DFT results

At the r²SCAN+rVV10 level, the band of the N-H stretch of weakly hydrogen-bonded NH2 bonded to Hf and Si (one mode per cell) at the reacting site after the step N-H* + Hf(NEtMe)4 → N-Hf(NEtMe)3* + HNEtMe on NH$_{2}$-functionalized (101) face of α-cristobalite SiO$_{2}$ (4.9 groups/nm²) (1.6 nm² cell) (remark: such values missed their lab check in r2SCAN+rVV10; one of several forms of this termination; the product may have lower forms; rough for a hydrogen-bonded group) shows an anharmonic vibrational frequency in the Morse approximation of 3140 1/cm.

According to ωB97X-D3(BJ), the vapor-phase oxidative addition (OA) step PtCl2(CO) + CH3OH → PtH(CH3O)Cl2(CO) has an O···H separation in the product after cleavage of this bond of 2.72 Å, a MBO(O···H) for the cleaved bond in the product of 0.07, a length of the new platinum–oxygen bond in the reaction product of 1.91 Å, a Mayer bond index for the Pt-O bond formed in the product of 0.82, a length of the new platinum–hydrogen bond in the reaction product of 1.51 Å and a Mayer bond index for the Pt-H bond formed in the product of 0.90.

According to HSE06, Ta$_{\mathrm{i}}$ in beta-Si$_{3}$N$_{4}$ (charge 0, spin 1/2, about S6 symmetry, nucleus: Si with 4 N at 1.73 to 1.74 Å, 5.36 Å from the atom with the most spin, mean of 6 alike) (remark: the isotropic part lacks core polarization) has a ²⁹Si Fermi contact term of -0.46 MHz and an anisotropic part b of the silicon-29 hyperfine interaction (where A∥ = a + 2b) of -0.09 MHz.

At the r2SCAN level, the 14 O atoms (those within 4 Å of the defect) at an O vacancy (charge 0; the missing O was bonded to 3 Ga; nearest metals Ga at 1.5 Å, Ga at 1.6 Å, Ga at 2.5 Å, Ga at 3.3 Å and Ga at 3.3 Å) in non-crystalline Ga$_{2}$O$_{3}$ (remark: not checked against measurements; a learned potential made the glass) shows a mean initial-state O 1s core-level shift (CLS) in binding energy vs. the same atoms without the defect of 0.00 eV.

According to RPBE//rev-vdW-DF2, Co$_{2}$B (cobalt boride) (I4/mcm, #140) (remark: not checked against measurements) has an enthalpy of formation of -0.2 eV/atom.

According to transition-state theory on RPBE with r²SCAN+rVV10's prefactor, a single Cu adatom on Mo(110), with half a layer of O in threefold hollows (2×1) (remark: the same calculation in r2SCAN+rVV10 missed its lab check on barriers) has a hopping rate per path in the easiest direction at 25 °C of 7.6e+07 s⁻¹, a hopping rate per path in the easiest direction at 100 °C of 5.9e+08 s⁻¹, a hopping rate per path in the easiest direction at 250 °C of 6.1e+09 s⁻¹ and a hopping rate per path in the easiest direction at 400 °C of 2.2e+10 s⁻¹.

According to r²SCAN+rVV10, the reaction Hf(NEtMe)4 → C12H31HfN4* + H* (by C-H scission; Hf(NEtMe)4 = tetrakis(ethylmethylamido)hafnium) at a full inhibitor layer of acetic acid (bound by AcOH → C2H3O2* + ½ H2; 6.7 per nm²) on bare copper(111) (1.48 nm² cell) (remark: the inhibitors move aside, over an unknown barrier) has a reacting C-H distance at the transition state of 1.75 Å, a reacting H-Cu distance at the transition state of 2.12 Å and a reacting C-Cu distance at the transition state of 3.31 Å.

According to LAK on r²SCAN geometries, a Zn atom (bonded to 4 O at 1.94 to 2.14 Å) in a-InGaZnO (In:Ga:Zn = 1:1:4) (defect-free, quenched sample 2) (remark: such values missed their lab check; a learned potential made the glass) has a ⁶⁷Zn quadrupole coupling constant (C_Q) of 34.1 MHz.

According to r²SCAN-D4/SMD//B3LYP-D4, OH⁻-induced rupture of the Ge–H bond of GeH$_{3}$-H in aqueous media (3 further explicit waters, etchant at 1 mol/L, associative path) (remark: this method missed its lab check; rough, as its top isn't a saddle; ωB97M-V's barriers for Ge and SiGe are far above those from measured etch rates) has an overall free-energy barrier ΔG‡ (25 °C, largest climb from the reactants or any earlier minimum) of 116.5 kJ/mol and a log10 of the reaction rate per bond in 1/s from the Eyring equation at 25 °C with 1 M etchant of -7.6.

According to PBEsol ΔSCF on r²SCAN+rVV10 geometries, a C atom (bonded to H and C, and to 3 Ru of the surface; one of 2 alike) of intact adsorbed C2H2 on clean (0001) surface of ruthenium (coverage 0.99 per nm²) has a C 1s binding energy (referenced to the Fermi level, calibrated to one measured line) of 284.07 eV.

At the r²SCAN+rVV10 level, antipolar orthorhombic (Pbca) ZrO2 with Gd on 12.5% of the cation sites, Ti on 6.25% of the cation sites and compensating vacancies on 3.12% of the O sites (stress-free, one quasi-random Zr26Gd4Ti2O62 cell) shows a volume/cation of 34.37 Å^3.

According to ωB97X-D3(BJ), gaseous RuMe (name: methylruthenium) has a Hirshfeld charge on Ru of 0.23 e, a net Hirshfeld charge on the Me ligand of -0.23 e, a Hirshfeld spin density on Ru of 2.93 and a Hirshfeld spin population on the methyl ligand of 0.07.

According to B2GP-PLYP-D3(BJ)//ωB97X-D3(BJ), the electron-induced dipolar dissociation of gaseous SO$_{3}$ into O⁻ and SO$_{2}$⁺ (remark: not checked against measurements) has an E$_{th}$ (thermochemical, 0 K) of 14.23 eV.

At the ωB97X-D3(BJ) level, gaseous PMe2Ph (name: dimethyl(phenyl)phosphine) shows a vibrational zero-point energy of 4.586 eV.

At the HSE06 on r²SCAN geometries level, an H atom (of a hydroxyl; nearest O at 1.010 and 1.50 Å; its O has In at 2.08 Å (which has 6 O), In at 2.18 Å (5 O), Zn at 2.27 Å (5 O)) at interstitial H (charge +1; as a hydroxyl; nearest metals Zn at 2.5 Å, Zn at 2.5 Å, In at 2.5 Å, Ga at 2.8 Å and Ga at 2.8 Å) in a-InGaZnO (In:Ga:Zn = 4:2:3) (remark: such values missed their lab check, which had only other elements; a learned potential made the glass) shows a nuclear quadrupole coupling constant C_Q of ²H of 0.172 MHz and a η$_{Q}$ of 0.12.

At the rev-vdW-DF2 level, Cl ligand loss on Al/Ni-terminated NiAl(110) (Al(N(CH$_{3}$)$_{2}$)Cl$_{2}$* → Al(N(CH$_{3}$)$_{2}$)Cl* + Cl*) shows a TS Al···Cl distance (bond cleavage) of 3.25 Å, a rigid-slab imaginary frequency at the first-order saddle point, given as a positive number of 27 1/cm, a q$_{Bader}$(ads) at the TS of -0.55 e and a zero-point vibrational energy correction to the forward reaction barrier of -0.02 eV.

At the ωB97M-V/C-PCM//B3LYP-D4 level, rupture of the silicon–carbon bond of the low-k organosilicate model compound Si(CH$_{3}$)$_{2}$(OH)-CH$_{3}$ by the HF$_{2}$⁻ anion in an aqueous medium (3 further explicit waters, etchant at 1 mol/L, an alternative to the lowest path found, dissociative path) (remark: this method missed its lab check; rough, as a constrained structure stands in for a saddle) shows an overall free-energy barrier ΔG‡ (25 °C, largest climb from the reactants or any earlier minimum) of 190.8 kJ/mol.

At the rev-vdW-DF2 level, the reaction cyclo[CH2CHCHCHCHCH]* → C6H6* + H* on Si-terminated TiSi(210) (axes b < c < a) (remark: not checked against measurements) shows an energy of reaction with all species adsorbed separately of -0.42 eV.

According to PBE0-D3(BJ)//ωB97X-D3(BJ), the gas-phase dissociative electron attachment e⁻ + PH2(OtBu) → PH(OtBu) + H⁻ (remark: not checked against measurements) has an E$_{th}$ (thermochemical, 0 K) of 2.51 eV.

According to r²SCAN with HSE06 band edges, K$_{\mathrm{Cu}}$ in Cu$_{2}$O (copper oxide) (Pn$\bar{3}$m, #224) has an only thermodynamically stable charge state of 0.00 e.

According to r²SCAN+rVV10, Ce-substituted polar orthorhombic HfO$_{2}$ (12.5% of cation sites) with plane-by-plane dopant filling of adjacent cation planes normal to the Pca2_1 c axis (stress-free, Hf28Ce4O64 cell, uniform polarization reversal through the tetragonal structure) has an average displacement of the anions with respect to the cations of 0.535 Å and an effective charge of an anion over its travel of -1.94 e.

According to r2SCAN, a Zn atom (neighbours O at 1.88, 1.89, 1.92 and 2.11 Å; nearest metal Ga at 2.95 Å; 2.75 Å from the defect) at an O vacancy (charge +2; the missing O was bonded to 1 Ga and 3 Zn; nearest metals Zn at 2.0 Å, Zn at 2.5 Å, Zn at 2.7 Å, Ga at 2.8 Å and Ga at 3.1 Å) in a-InGaZnO (In:Ga:Zn = 1:3:6) (remark: not checked against measurements; a learned potential made the glass; includes a lasting rearrangement of the glass; without the cell's charged background, about 0.2 eV higher per unit of positive charge; with the core hole its sign may differ) has a Zn 1s XPS binding energy shift (initial-state approximation) referenced to the mean of all Zn sites in the defect-free film of -0.54 eV and a ΔE$_{B}$(Zn 1s, initial state) with respect to the same site in the defect-free cell of -0.53 eV.

According to r²SCAN+rVV10, the 180° domain wall on (10-10) in wurtzite Zn0.500Mg0.500O (the zigzag inversion boundary IDB*, one random arrangement of 216 sites) has a mean Zn bond length in the bulk-like region of a domain of 1.974 Å, a mean Mg bond length in the bulk-like region of a domain of 1.963 Å, a mean Zn bond length at the domain wall of 1.973 Å and a mean Mg bond length at the domain wall of 1.960 Å.

According to r²SCAN+rVV10, the reaction CH3* → CH2* + H* (decomposition of an adsorbed fragment; the group's H moves to a surface N atom that is three or more bonds from its site, and its C atom bonds to a surface Ga atom that is two bonds from its site) at two bonded surface atoms (Ga-CH3 and N-H) on otherwise unpassivated GaN(11$\bar{2}$0) surface (1.14 nm² cell) (remark: a structure isn't fully relaxed) has a TS distance between the H and N atoms that become bonded of 1.08 Å, a TS distance between the C and Ga atoms that become bonded of 3.01 Å, a TS bond length of the C–H bond that is cleaved of 1.85 Å and a lower-bound estimate of the transition structure's imaginary frequency of 298 1/cm.